a regular C-C bond with added NH near the interface of SiO2 on the polar faces of 4H-SiC (model 4) (1.1 Å into the 4H-SiC from interface 1, the Si face, (0001), of 4H-SiC against SiO2) was studied in HISS (remark: one site in one model; a lower structure may be missing; the defect moves or rebonds away from this site; its depth differs with its charge; the same calculation in HSE06 missed its lab check), where its thermodynamic transition level ε(+2/+1) relative to the 4H-SiC valence band maximum equals 0.04 eV and its thermodynamic transition level ε(+1/0) relative to the 4H-SiC valence band maximum equals 0.99 eV.